First-principles data

[the RPA on formation and cohesion (on r2SCAN's orbitals)] Mg2Cu3Zn in R-3m, No. 166: formation energy by the RPA = -0.16 eV per atom, cohesive energy by the RPA = 2.43 eV per atom
[r2SCAN meta-GGA] NiPd2GaTe2 in P63/mmc, No. 194: density = 8.06 g/cm³, energy above competing phases = 41 meV/atom, cohesive energy = 3.77 eV/atom, states at Fermi level = 0.59 per eV per atom
[r2SCAN meta-GGA] Cs2Cd2Te3 in C2/c, No. 15: density = 4.94 g/cm³, energy above competing phases = 35 meV/atom, cohesive energy = 2.41 eV/atom
[Boltzmann equation in PET-MAD, on a structure that the potential relaxed and DFT didn't] Cu3TaS4 in P-43m, temperature: 300: mean lattice thermal conductivity at 300 K by the Boltzmann equation in a learned potential = 4.12 W/(m K), lattice thermal conductivity in its best direction at 300 K by the Boltzmann equation in a learned potential = 4.12 W/(m K), lattice thermal conductivity in its worst direction at 300 K by the Boltzmann equation in a learned potential = 4.12 W/(m K), ratio of the best direction's lattice thermal conductivity to the worst's at 300 K by the Boltzmann equation in a learned potential = 1.00, mean lattice thermal conductivity with one isotope of each element at 300 K by the Boltzmann equation in a learned potential = 4.15 W/(m K), mean width of the phonons, as a share of their frequency, at 300 K by the Boltzmann equation in a learned potential = 3.01 %
[HSE06 hybrid DFT] CuAlAs4 in Pc, No. 7: calculated least direct gap = 1.48 eV, calculated band gap with spin-orbit coupling = 1.12 eV, density = 4.73 g/cm³, energy above competing phases = 33 meV/atom
[r2SCAN+rVV10] Ba4Bi2CdZnO12 in R-3m, No. 166: energy of formation = -1.94 eV/atom
[r2SCAN meta-GGA] Sc2Sn3TeO12 in Cmm2, No. 35: net moment = 0.00 μB/atom
[vdW-DF3-opt2] Na4Li2GeSbS2 in P42/mcm: density = 2.90 g/cm³, energy above competing phases = 118 meV/atom, states at Fermi level = 0.16 per eV per atom
[r2SCAN meta-GGA] Li5AuB6C6 in R-3m, No. 166: density = 4.25 g/cm³, cohesive energy = 5.55 eV/atom, states at Fermi level = 0.014 per eV per atom
[vdW-DF3-opt2] GaGeAsS in P-6m2, No. 187: density = 4.42 g/cm³, energy above competing phases = 32 meV/atom
[DFT (PBEsol)] Li2Ti4C5 in P-3m1, No. 164: bulk modulus = 137 GPa
[r2SCAN's bands fitted to HSE06's (with spin-orbit coupling)] YScTe2Se2 in P21/c, No. 14, temperature: 600, bands: hse06, carriers: electrons, doping: 19: band gap of the bands used, in HSE06 with spin-orbit coupling = 0.86 eV
[r2SCAN meta-GGA] Ba3LaIr in P4/mmm: energy of formation = -0.28 eV/atom
[r2SCAN+rVV10] NaInP2 in P-421m, No. 113: net moment = 0.00 μB/atom
[r2SCAN+U] Cu2MgTi2Ta2O12 in Pnnn, No. 48: density = 6.41 g/cm³, energy above competing phases = 42 meV/atom
[DFT (PBEsol)] MgZr4N6 in C2/m, No. 12: calculated least direct gap = 0.75 eV
[r2SCAN+rVV10] In3SnO6 in R3, No. 146: contrast of the reflectance between polarisations at 633 nm = 2 points, mean ε2 of the transitions between bands from 800 to 2500 nm = 0.8, mean absorption of a small sphere in water from 700 to 1350 nm = 38.5 μm² per μm³, mean absorption of a small sphere in water from 400 to 700 nm = 2.9 μm² per μm³
[r2SCAN+rVV10] CaGeN2 in R-3m, No. 166: net moment = 0.00 μB/atom
[DFT (PBEsol)] LiBe3Al2 in P63/mmc, No. 194: net moment = 0.00 μB/atom
[r2SCAN meta-GGA] BeP2 in P21/c, No. 14: density = 2.41 g/cm³, energy above competing phases = -210 meV/atom, cohesive energy = 3.92 eV/atom; vs measured: BeP2 (phase not stated): density = 2.49 g/cm³
[HSE06 hybrid DFT] Cs4AgPO4 in P21/c, carriers: holes (remark: or more): hole mass in HSE06, in the heaviest direction = 50 mₑ
[r2SCAN+rVV10] (101)-oriented CdZnI4 surface in I41cd, No. 110 (remark: may be polar): surface energy = 0.26 J/m2
[r2SCAN meta-GGA] MoO3 in Pmc21, No. 26: density = 4.38 g/cm³, energy above competing phases = 15 meV/atom, cohesive energy = 5.59 eV/atom; vs measured: MoO3 (molybdite, orthorhombic, Pnma): density = 4.692 g/cm³ (294 K); MoO3 (orthorhombic, Pnma): cohesive energy = 2136 kJ/mol (atomization energy at 0 K)
[r2SCAN meta-GGA] (11-22)-oriented Pd3CuZn5 surface in P-31m, No. 162: surface energy = 1.25 J/m2